First-principles data

## Cd$_{4}$Ba$_{2}$Li$_{4}$Si$_{3}$Ge (space group Cm)
r2SCAN results
remark: doubtful: it includes the strain energy of another functional's geometry
energy relative to the composition-weighted average of Li$_{2}$BaCd$_{2}$Ge$_{2}$ and Li$_{2}$BaCd$_{2}$Si$_{2}$ in their R$\bar{3}$m forms: 0.450 meV per atom

## Ni3Cu4 (space group C2/m), (100) surface, 10.8 Å film
PBEsol results
E$_{vac}$ − E$_{F}$: 4.52 eV

## Sn$_{2}$InAg$_{7}$ (space group C2/m)
vdW-DF-cx results
remark: doubtful: it includes the strain energy of another functional's geometry
heat of formation: -0.02 eV atom⁻¹

## (0001)-oriented Au$_{3}$Pd$_{3}$Sc surface (space group R$\bar{3}$), 9.3 Å film
HSE06 results
computed energy band gap: 0.00 eV